bcc Mo(110)/melt-quenched Mo2O5/bcc Mo(110) junction with a Mo2O5 thickness of about 4 Å, best of 3 small samples by total energy, bottom/middle/top order, close-packed rows ∥ close-packed rows by r2SCAN (remark: a learned potential made the glass; the film has reacted with the leads) → Q_Bader/A of the lower Mo 8.8 e/nm², Bader charge transfer per unit area, Mo2O5 (positive when the Mo2O5 donates electrons) -15.7 e/nm², σ_Bader(Mo, top) 6.9 e/nm²
bcc Mo(110)/melt-quenched TaN/bcc Mo(110) junction with a TaN thickness of about 5 Å, best of 3 small samples by total energy, bottom/middle/top order, close-packed rows ∥ close-packed rows by r2SCAN (remark: a learned potential made the glass; the film has reacted with the leads) → Q_Bader/A of the lower Mo 3.3 e/nm², Bader charge transfer per unit area, TaN (positive when the TaN donates electrons) -5.4 e/nm², σ_Bader(Mo, top) 2.1 e/nm²
bcc Mo(110) / 9 atomic planes of O-terminated monoclinic MoO2(010) / hcp Ru(0001) junction, lowest layer named first, shared in-plane supercell holding 23:6:27 surface cells, peak strain 4%, angle between close-packed rows across the lower interface 5°, across the upper 24° by r2SCAN (remark: an idealized interface; a layer is distorted or partly rebuilt; a lower structure may exist) → Q_Bader/A of the lower Mo 4.6 e/nm², Bader charge transfer per unit area, MoO2 (positive when the MoO2 donates electrons) -6.2 e/nm², σ_Bader(Ru, top) 1.6 e/nm²
bcc Mo(110) / 1 atomic plane of hcp Ti(0001) / bcc Mo(110) junction, stacking listed from the bottom, 15:14:15 coincidence supercell, up to 0.9% strain, close-packed rows aligned by r2SCAN (remark: an idealized interface; a layer is distorted or partly rebuilt) → Q_Bader/A of the lower Mo -6.2 e/nm², net Bader charge per unit area of the Ti 12.3 e/nm², σ_Bader(Mo, top) -6.2 e/nm²
bcc Mo(110) / FeB-type HfSi(010) junction, stacking from bottom to top, 10:2 coincidence cell, strain ≤ 2.8%, close-packed rows rotated by 4° from one crystal to the next by r2SCAN (remark: an idealized interface; a lower structure may exist) → Q_Bader/A of the lower Mo -0.5 e/nm², net areal Bader charge of the upper HfSi layer 0.5 e/nm²
the bcc Mo(110) / C11b WSi2(110) junction, listed from the bottom up, matched at 10:4 surface cells, strained by up to 0.7%, each crystal's close-packed rows turned from the last one's by 5° by r2SCAN (remark: an idealized interface; a lower structure may exist) → Q_Bader/A of the lower Mo 1.8 e/nm², net areal Bader charge of the upper WSi2 layer -1.8 e/nm²
bcc Mo(110) / 4 atomic planes of fcc Rh(111) / bcc Mo(110) junction, lowest layer named first, shared in-plane supercell holding 5:6:5 surface cells, peak strain 2.8%, angle between close-packed rows across the lower interface 19°, across the upper 19° by r2SCAN (remark: an idealized interface) → Q_Bader/A of the lower Mo 4.2 e/nm², net Bader charge per unit area of the Rh -8.3 e/nm², σ_Bader(Mo, top) 4.2 e/nm²
bcc Mo(001) / Al-terminated θ-CuAl2(001) junction, stacking from bottom to top, 4:1 coincidence cell, strain ≤ 2.5%, close-packed rows rotated by 45° from one crystal to the next by r2SCAN (remark: an idealized interface) → Q_Bader/A of the lower Mo -6.2 e/nm², net areal Bader charge of the upper CuAl2 layer 6.2 e/nm²
the bcc Mo(110) / δ-Ni2Si(010) junction, listed from the bottom up, matched at 9:2 surface cells, strained by up to 2.4%, each crystal's close-packed rows turned from the last one's by 6° by r2SCAN (remark: an idealized interface) → Q_Bader/A of the lower Mo 2.7 e/nm², net areal Bader charge of the upper Ni2Si layer -2.7 e/nm²
bcc Mo(110)/melt-quenched TiN/bcc Mo(110) junction with a TiN thickness of about 10 Å, best of 3 small samples by total energy, bottom/middle/top order, close-packed rows ∥ close-packed rows by r2SCAN (remark: a learned potential made the glass; the film has reacted with the leads) → Q_Bader/A of the lower Mo 3.9 e/nm², Bader charge transfer per unit area, TiN (positive when the TiN donates electrons) -5.8 e/nm², σ_Bader(Mo, top) 1.9 e/nm²